First-principles data

Q: What does r2SCAN-D4//ωB97X-D3(BJ) give for dissociative electron attachment to gas-phase MoOF2 yielding O⁻ and MoF2 (remark: not checked against measurements)?
A: The thermochemical threshold energy at 0 K is 5.39 eV.

Task: estimate the DFT-HSE06 result for Co at the Be position (CoBe) in wurtzite BeO (Δμ_i = 0 for all elements, relative to the elemental phases) (remark: a hybrid suits this metal reservoir poorly; not checked against measurements).
Answer: formation energy with Fermi level at valence band top (charge -3) 28.21 eV

Task: estimate the scalar-relativistic r2SCAN result for an isolated neutral K–Lu atom pair (lowest-energy state found, separate α and β spatial orbitals).
Answer: expectation value of S² (2.2 Å apart) 2.06, expectation value of S² (2.4 Å apart) 2.09, expectation value of S² (2.6 Å apart) 2.11, expectation value of S² (2.8 Å apart) 2.12, expectation value of S² (3 Å apart) 2.14 and expectation value of S² (3.25 Å apart) 2.14

Task: estimate the B2GP-PLYP-D3(BJ)//ωB97X-D3(BJ) result for the gas-phase dissociation InMe2(SiMe3) → InMe2 + SiMe3 (remark: not checked against measurements).
Answer: bond dissociation energy at 0 K 2.66 eV

Q: What does ωB97M-V/C-PCM//B3LYP-D4 give for the aqueous cleavage of the Si-H bond of SiH(SiH3)2-H (a cluster model of silicon) by F⁻ with NH4⁺ (with 3 extra water molecules treated explicitly, 1 mol L⁻¹ preassembled etchant, via an associative pathway) (remark: this method missed its lab check)?
A: The Gibbs energy of the reactant complex relative to the separated reactants (25 °C) is 35.6 kJ/mol, the Gibbs energy of the first transition state relative to the separated reactants (Si-F forms, 25 °C) is 68.6 kJ/mol, the Gibbs energy of the intermediate relative to the separated reactants (adduct, 25 °C) is 60.6 kJ/mol, the Gibbs energy of the second transition state relative to the separated reactants (Si-H breaks and H transfer, 25 °C) is 103.8 kJ/mol and the Gibbs energy of the product complex relative to the separated reactants (25 °C) is -9.0 kJ/mol.

Q: What does scalar-relativistic ωB97M-V give for an isolated neutral Rh–Os atom pair (vs. E_cm, classical scattering on the repulsive part of V(r), lowest state found) (remark: not checked against measurements)?
A: The momentum-transfer cross section (at 100 eV) is 4.81 Å², the momentum-transfer cross section (at 300 eV) is 3.31 Å², the momentum-transfer cross section (at 1000 eV) is 1.99 Å² and the momentum-transfer cross section (at 3000 eV) is 1.13 Å².

Task: estimate the DFT-HSE06 result for wurtzite AlN with Be on 4.17% of the cation sites and Sn on 4.17% of the cation sites (stress-free, one quasi-random Al44Be2Sn2N48 cell) (remark: this method missed its lab check).
Answer: calculated band gap (counting any defect levels) 4.8 eV

Task: estimate the rev-vdW-DF2//r2SCAN+rVV10 result for the reaction AsH3(g) → AsH2* + H* (dissociative adsorption) at the two atoms of one dimer (bare Si and bare Si) on clean Si(001)-2×1 with one As atom at the nearest top-layer site of the same type, not bonded to the site (A = 2.36 nm² per surface cell) (remark: r2SCAN+rVV10 missed its lab check on barriers; a lower path may exist).
Answer: transition-state energy (relative to the separated reactants) -0.26 eV and reverse barrier 2.07 eV

Q: What does optB88-vdW//rev-vdW-DF2 give for the reaction H2O* + Cl* → HCl* + OH* on Al/Ir-terminated IrAl(110) (remark: not checked against measurements)?
A: The reaction energy (each species adsorbed separately) is 0.72 eV.

Q: What does DFT-HSE06 give for a Pt interstitial (Pt(i)) in polar orthorhombic ZrO2 (remark: the guest may have taken a host atom's site; this charge state isn't settled)?
A: The distance from the Pt atom to its nearest neighbour, O (charge -2) is 2.31 Å.

Q: What does DFT-HSE06 give for a missing Ga atom (VGa) in beta-Ga2O3 in C2/m (charge +1, spin 1, on the Ga site with 4 O at a mean 1.84 Å, about C1 symmetry, nucleus: O with 1 O at 1.31 Å and 1 Ga at 2.17 Å, 6.56 Å from the atom with the most spin) (remark: a lower, rearranged state exists; the state is in doubt)?
A: The principal ¹⁷O hyperfine value (smallest in size) is 23.0 MHz, the principal ¹⁷O hyperfine value (middle in size) is 25.2 MHz, the principal ¹⁷O hyperfine value (largest in size) is -126 MHz and the core-polarization part of the isotropic ¹⁷O hyperfine coupling is 41.8 MHz.

Q: What does harmonic transition-state theory on RPBE//rev-vdW-DF2 give for the dissociation step Mo(NH3)(CO)3(ad) → Mo(NH3)(CO)2(ad) + CO(ad) on β-Mo2N(001) with mixed Mo/N termination (remark: the surface itself rearranges; only an estimate, as no saddle converged)?
A: The log10 of the backward rate constant in s⁻¹ (300 °C, per site at unit coverages) is 5.5.

Task: estimate the optB88-vdW//rev-vdW-DF2 result for the elementary step CH2N* + * → HCN* + H* on θ-CuAl2(001) with Al termination (remark: the same calculation in rev-vdW-DF2 missed its lab check; the surface itself rearranges).
Answer: activation barrier from the adsorbed reactant 1.21 eV

Task: estimate the BEEF-vdW on rescaled rev-vdW-DF2 geometries result for Mo in place of one Si atom 0.3 Å below the Si-terminated C49-TiSi2(021) surface (axes a < c < b) (remark: the same calculation in rev-vdW-DF2 missed its lab check on pure metals; the real surface would probably be partly covered by its own adatoms).
Answer: substitution energy (Mo taken from solid Mo, Si returned to solid Si) 1.77 eV and segregation energy (from the like site 5.1 Å deep, negative if this site is favored) -0.35 eV

Task: estimate the DFT-r2SCAN result for an extra Mo atom in fluorosilicate glass (SiOF) with 7% F (charge 0, mean over cells' lowest sites) (remark: not checked against measurements; the glass is a bond-switching model; the glass settled further in some cells).
Answer: solution energy (against bulk Mo) 4.75 eV and solution energy (against a free Mo atom) -0.86 eV

Task: estimate the scalar-relativistic r2SCAN result for an isolated neutral Be–Zr atom pair (lowest electronic state found, head-on collision, vs. center-of-mass energy) (remark: not checked against measurements; r2SCAN's free Zr atom has a configuration that isn't the lowest in CCSD(T)).
Answer: distance of closest approach (at 1 eV) 1.784 Å, distance of closest approach (at 3 eV) 1.583 Å, distance of closest approach (at 10 eV) 1.274 Å, distance of closest approach (at 30 eV) 1.029 Å and distance of closest approach (at 100 eV) 0.770 Å

Q: What does ωB97M-V//ωB97X-D3(BJ) give for loss of I⁻ from gaseous GaClI⁻ to give GaCl (remark: not checked against measurements)?
A: The dissociation energy at 0 K is 1.00 eV.

Task: estimate the optB88-vdW//rev-vdW-DF2 result for the breakup of surface-bound CH3NH2 into an adsorbed CH3NH fragment and one hydrogen adatom on the scandium/silicon-terminated (010) face of ScSi (c the shortest axis, b the longest) (remark: the same calculation in rev-vdW-DF2 missed its lab check).
Answer: energy of the transition state relative to the gas-phase reactant -0.20 eV

Task: estimate the DFT-r2SCAN result for an O atom (bonded to 3 Ga; to 1 In and 3 Ga without the defect; 3.38 Å from the defect) at an O vacancy (charge +2; the missing O was bonded to 1 In and 2 Ga; nearest metals Ga at 2.1 Å, In at 2.2 Å, Ga at 2.4 Å, Zn at 3.0 Å and Ga at 3.0 Å) in melt-quenched amorphous InGaZnO4 (quench rate 270 K/ps) (remark: not checked against measurements; a learned potential made the glass; includes a lasting rearrangement of the glass; without the cell's charged background, about 0.2 eV higher per unit of positive charge; with the core hole its sign may differ).
Answer: initial-state O 1s binding-energy shift (relative to its element's mean in the defect-free film) -0.05 eV and initial-state O 1s binding-energy shift (relative to the same atom without the defect) -0.30 eV

Q: What does rev-vdW-DF2 give for the reaction CHC(O)O* + O* → CC(O)O* + OH* on Mo(321)?
A: The C-H distance in the transition state (breaking bond) is 1.53 Å, the H-O distance in the transition state (forming bond) is 1.25 Å, the magnitude of the transition state's imaginary frequency (rigid slab) is 1483 cm-1, the net Bader charge on the adsorbate in the transition state is -2.57 e and the zero-point correction to the forward barrier is -0.11 eV.

Task: estimate the ωB97M-V/SMD//B3LYP-D4 result for the aqueous cleavage of the Si-O bond of Si(OH)3-OSn(OH)3 (a cluster model of a silicate of Sn) by acid hydrolysis with H3O⁺ (3 further explicit waters, etchant at 1 mol/L, associative path) (remark: this method missed its lab check; includes the metal's uptake of water; the metal may hold too few waters; forms with a further bridge, which can be much lower, were left out).
Answer: electronic energy of the reactant complex relative to the separated reactants -125.5 kJ/mol, electronic energy of the first transition state relative to the separated reactants (Si-O forms) -73.7 kJ/mol, electronic energy of the first intermediate relative to the separated reactants (adduct) -77.0 kJ/mol, electronic energy of the second transition state relative to the separated reactants (H transfer) -63.2 kJ/mol, electronic energy of the second intermediate relative to the separated reactants (adduct) -90.1 kJ/mol and electronic energy of the third transition state relative to the separated reactants (Si-O breaks) -82.6 kJ/mol

Q: What does r2SCAN-D4//ωB97X-D3(BJ) give for gaseous PtOF2 (name: difluorooxoplatinum) (remark: not checked against measurements)?
A: The vertical ionization energy is 11.15 eV, the adiabatic ionization energy is 10.61 eV, the vertical electron affinity is 3.01 eV, the adiabatic electron affinity is 3.68 eV and the anion vertical detachment energy is 3.87 eV.

Q: What does LAK on r2SCAN geometries give for Ta-substituted SnO2 (P42/mnm, Sn-site dopant fraction x = 4.17%, N_Ta = 1.1×10²¹ cm⁻³) (periodic dopants in charge state q = 0, undoped lattice parameters from r2SCAN, w/o SOC) (remark: not checked against measurements)?
A: The mean energy of the second-lowest Ta d level in the conduction band (above the valence band edge) is 4.73 eV, the bottom of the second-lowest Ta d level in the conduction band (above the valence band edge) is 4.31 eV, the top of the second-lowest Ta d level in the conduction band (above the valence band edge) is 4.90 eV, the filling of the second-lowest Ta d level in the conduction band is 0.0 % and the share on Ta of the second-lowest Ta d level in the conduction band is 63 %.

Task: estimate the PBE0-D3(BJ)//ωB97X-D3(BJ) result for the gas-phase abstraction Pt(acac)2 + OH → Pt(CH3C(O)CHC(CH2)O)(acac) + H2O (acac: acetylacetonate) (remark: the same calculation in ωB97M-V missed its lab check on transition metals' reaction enthalpies).
Answer: reaction enthalpy at 298 K -99.9 kJ/mol

Q: What does DFT-r2SCAN give for a Zn atom (bonded to 4 O at 1.93 to 2.05 Å) (the 2nd highest in coupling of 3 such) in non-crystalline In-Zn oxide of metal composition In:Zn = 1:5 (defect-free, melt-quenched sample 2) (remark: such values missed their lab check; a learned potential made the glass)?
A: The quadrupole coupling C_Q of ⁶⁷Zn is 19.5 MHz and the field-gradient asymmetry η is 0.60.

Task: estimate the B2GP-PLYP-D3(BJ)//ωB97X-D3(BJ) result for the polar dissociation of an isolated Ir(O2CH)2 molecule to Ir(O2CH)⁺ and O2CH⁻ by electron impact (remark: not checked against measurements).
Answer: thermochemical threshold energy at 0 K 9.67 eV

Task: estimate the ωB97X-D3(BJ) result for the gas-phase ligand exchange SiH3N(CH3)2 + Al(CH3)3 → SiH2(CH3)(N(CH3)2) + AlH(CH3)2.
Answer: reaction entropy at 298 K and 1 bar -2.5 J/(mol K) and zero-point contribution to the reaction enthalpy 0.3 kJ/mol

Q: What does r2SCAN ΔSCF on HSE06 geometries give for a Si atom (bonded to 4 O at 1.61 to 1.65 Å; 2.8 Å from the defect's centre; 1.8 Å into the amorphous SiO2 from the interface) at interstitial H (charge -1; 2.3 Å into the amorphous SiO2 from the interface) in a stack of a-HfO2/a-SiO2 stack (remark: atoms' shifts narrowly missed their lab check; one small model of the interface; the frozen core made Si's shifts 12% too large in test molecules)?
A: The core-level Si 2p binding-energy shift (relative to the mean line inside the amorphous SiO2 without the defect) is -1.05 eV.

Task: estimate the ωB97M-V/C-PCM//B3LYP-D4 result for the breaking of the Hf-O bond in a cluster model of HfO2, Hf(OH)2F-OHf(OH)3, on reaction with H3PO4 in the aqueous phase (3 additional explicit water molecules, 1 M etchant, pathway in which the metal first binds the incoming group) (remark: this method missed its lab check; includes the metal's uptake of water; the metal may hold too few waters; forms with a further bridge, which can be much lower, were left out).
Answer: Gibbs energy of the reactant complex relative to the separated reactants (25 °C) -116.5 kJ/mol, Gibbs energy of the first transition state relative to the separated reactants (Hf-O forms, 25 °C) -121.0 kJ/mol, Gibbs energy of the first intermediate relative to the separated reactants (with the bond whole and a new group other than water on the metal, 25 °C) -166.4 kJ/mol, Gibbs energy of the second intermediate relative to the separated reactants (with the bond whole and a new group other than water on the metal, 25 °C) -95.6 kJ/mol, Gibbs energy of the third transition state relative to the separated reactants (Hf-O breaks, 25 °C) -77.4 kJ/mol and Gibbs energy of the product complex relative to the separated reactants (25 °C) -100.6 kJ/mol

Task: estimate the transition-state theory on rev-vdW-DF2//r2SCAN+rVV10 result for the reaction SiMe3(NHSiMe3) → hmds* + H* (by N-H scission, opening one of the surface's Si-N bonds; SiMe3(NHSiMe3) = hexamethyldisilazane) on amorphous Si3N4, surface groups: 4.3 NH2/nm² + 4.3 NH/nm² (1.16 nm² supercell, gas pressure 10 Pa) (remark: this method missed its lab check on sticking probabilities; its edge-sharing tetrahedra may be unusually reactive; one patch of a glass that a learned potential made; the saddle covers only part of the step; the slab has a lower form; with estimated vibrations).
Answer: log10 of the rate constant of the reaction from the adsorbed state in s⁻¹ (250 °C) -9.1

Q: What does RPBE on rescaled rev-vdW-DF2 geometries give for the (112) slab of tetragonal WSi2 with one Ge atom substituted at the W site 3.1 Å below its Si-terminated surface (remark: the same calculation in rev-vdW-DF2 missed its lab check on pure metals; metastable, as a structure with a displaced host atom lies lower)?
A: The substitution energy (Ge taken from solid Ge, W returned to solid W) is 3.31 eV and the segregation energy (from the like site 5.1 Å deep, negative if this site is favored) is -0.63 eV.

Q: What does r2SCAN+rVV10//rev-vdW-DF2 give for the surface reaction Ir(CH2CHCHCH2)* + O* = Ir* + CH2CHCH(CH2)O* on the (111) facet of Ir (remark: this method puts whole depositions too far uphill)?
A: The reaction energy (each species adsorbed separately) is 0.89 eV.